Crystal  System  Functional  Remark  Energy relative to AbC AccA stacking [meV per unit cell]
antiparallel bilayer of GaSe-type AlSe on HfSe2 in AbC BaaB stacking  sites labeled bottom to top, uppercase for anions and lowercase for cations, strained to the same lattice parameter  HSE06-D3(BJ) on r2SCAN+rVV10 geometries  not checked against measurements; sensitive to the layer spacing, which this method didn't relax  14.71